DFT results

crystal & case & theory & remark & result \\
\hline
the reaction MoO2Cl2* → MoOCl2* + O* on Mo(110) & - & harmonic transition-state theory on rev-vdW-DF2 & this method missed its lab check on barriers; the saddle has no imaginary mode on a rigid slab; it probably has a faster way to split; further bonds break past the saddle & log10 of the forward rate constant in s⁻¹ at 200 °C 9.7; log10 of the forward rate constant in s⁻¹ at 300 °C 10.2; log10 of the forward rate constant in s⁻¹ at 400 °C 10.6; log₁₀(k_−1/s⁻¹), reverse step, per site with θ = 1 for each reacting adsorbate, T = 300 °C 7.1; base-10 logarithm of the reactive sticking coefficient at 300 °C 0.0 \\
hcp cobalt metal & Cu substitutional & PBEsol & the same calculation in RPBE missed its lab check & V$_{rel}$ 0.9 Å3; dE_f/dε for biaxial strain in the (001) plane, tension positive -19 meV/%; ∂E$_{form}$/∂ε for [100] uniaxial loading with free lateral relaxation, tensile strain positive -6 meV/% \\
wurtzite GaN doped with 8.33% Lu on the cation sites & (0001) epitaxial film, +1% biaxial strain, alloy modeled by one Ga$_{44}$Lu$_4$N$_{48}$ SQS & LDA & not checked against measurements & lattice constant a 3.227 Å; lattice constant c 5.135 Å \\
amorphous multicomponent oxide with In, Ga and Zn cations in a mole ratio of 3:1:2 & In atom (neighbours O at 2.11, 2.14, 2.15, 2.27 and 2.53 Å; H at 1.87 Å; nearest metal Zn at 2.95 Å; 1.87 Å from the defect) at an O vacancy holding one H (charge 0; as H on metal; the missing O was bonded to 2 In, 1 Ga and 1 Zn; nearest metals Zn at 1.9 Å, Ga at 2.0 Å, In at 2.1 Å, In at 2.2 Å and Ga at 3.7 Å) & LAK on r2SCAN geometries & a learned potential made the glass; it may ionize in a larger cell; this form is never the stable one in HSE06 & local s spin magnetization inside the PAW sphere 0.011 electrons; p-projected spin density integrated over the atomic PAW sphere 0.010 electrons; d-orbital spin population in the atom's PAW sphere 0.003 electrons \\